Simulation summary

According to scalar-relativistic r2SCAN, an isolated pair of neutral Y and Zr atoms (lowest electronic state found, spin-unrestricted) has an expectation value of the S² operator with the atoms 2.2 Å apart of 0.76 and an expectation value of the S² operator with the atoms 2.4 Å apart of 9.15.
According to scalar-relativistic r2SCAN, the Li–Lu pair (neutral atoms, isolated) (lowest electronic state found, spin-unrestricted) has an expectation value of the S² operator with the atoms 0.4 Å apart of 2.02, an expectation value of the S² operator with the atoms 0.45 Å apart of 2.02, an expectation value of the S² operator with the atoms 0.5 Å apart of 2.01, an expectation value of the S² operator with the atoms 0.6 Å apart of 2.01, an expectation value of the S² operator with the atoms 0.7 Å apart of 2.01 and an expectation value of the S² operator with the atoms 0.8 Å apart of 2.01.
According to scalar-relativistic r2SCAN, the Br–Hg pair (neutral atoms, isolated) (lowest electronic state found, spin-unrestricted) has an expectation value of the S² operator with the atoms 0.35 Å apart of 0.75, an expectation value of the S² operator with the atoms 0.4 Å apart of 3.77, an expectation value of the S² operator with the atoms 0.45 Å apart of 0.76, an expectation value of the S² operator with the atoms 0.5 Å apart of 0.78, an expectation value of the S² operator with the atoms 0.6 Å apart of 0.76 and an expectation value of the S² operator with the atoms 0.7 Å apart of 0.76.
At the scalar-relativistic r2SCAN level, the Ga–Mo pair (neutral atoms, isolated) (lowest electronic state found, spin-unrestricted) shows an expectation value of the S² operator with the atoms 0.7 Å apart of 0.76, an expectation value of the S² operator with the atoms 0.8 Å apart of 0.76, an expectation value of the S² operator with the atoms 0.9 Å apart of 0.75, an expectation value of the S² operator with the atoms 1 Å apart of 0.75, an expectation value of the S² operator with the atoms 1.1 Å apart of 0.76 and an expectation value of the S² operator with the atoms 1.2 Å apart of 0.76.
At the scalar-relativistic r2SCAN level, an isolated pair of neutral Ar and Ni atoms (lowest electronic state found, spin-unrestricted) shows an expectation value of the S² operator with the atoms 1.1 Å apart of 0.00, an expectation value of the S² operator with the atoms 1.2 Å apart of 0.00, an expectation value of the S² operator with the atoms 1.3 Å apart of 0.00, an expectation value of the S² operator with the atoms 1.4 Å apart of 0.00, an expectation value of the S² operator with the atoms 1.5 Å apart of 0.00 and an expectation value of the S² operator with the atoms 1.6 Å apart of 0.00.
According to scalar-relativistic r2SCAN, the Rb–Ir pair (neutral atoms, isolated) (lowest electronic state found, spin-unrestricted) has an expectation value of the S² operator with the atoms 1.4 Å apart of 0.00, an expectation value of the S² operator with the atoms 1.5 Å apart of 0.00, an expectation value of the S² operator with the atoms 1.6 Å apart of 0.00, an expectation value of the S² operator with the atoms 1.8 Å apart of 0.00, an expectation value of the S² operator with the atoms 2 Å apart of 2.02 and an expectation value of the S² operator with the atoms 2.2 Å apart of 2.02.
At the scalar-relativistic r2SCAN level, the Mg–Co pair (neutral atoms, isolated) (lowest electronic state found, spin-unrestricted) shows an expectation value of the S² operator with the atoms 0.15 Å apart of 0.76, an expectation value of the S² operator with the atoms 0.2 Å apart of 0.76, an expectation value of the S² operator with the atoms 0.25 Å apart of 0.76, an expectation value of the S² operator with the atoms 0.3 Å apart of 0.75, an expectation value of the S² operator with the atoms 0.35 Å apart of 0.75 and an expectation value of the S² operator with the atoms 0.4 Å apart of 0.76.
At the scalar-relativistic r2SCAN level, the Ni–Nb pair (neutral atoms, isolated) (lowest electronic state found, spin-unrestricted) shows an expectation value of the S² operator with the atoms 0.25 Å apart of 0.75, an expectation value of the S² operator with the atoms 0.3 Å apart of 0.76, an expectation value of the S² operator with the atoms 0.35 Å apart of 0.76, an expectation value of the S² operator with the atoms 0.4 Å apart of 0.75, an expectation value of the S² operator with the atoms 0.45 Å apart of 0.76 and an expectation value of the S² operator with the atoms 0.5 Å apart of 0.76.